Computed values

## cubic GaSb, biaxially strained by +1.5% in the (110) plane
HSE06 results
atomic volume: 29.6 Å³ per atom

## CaO₄PbRb₂ (space group P2/m, no. 10)
optB88-vdW results
atomic volume: 17.3 Å³ per atom

## GePdY₂ (space group Amm2, no. 38)
r²SCAN results
atomic volume: 22.9 Å³ per atom

## Li₃SbSe₂Te₂ (space group Cmm2, no. 35)
PBEsol results
calculated band gap: 0.81 eV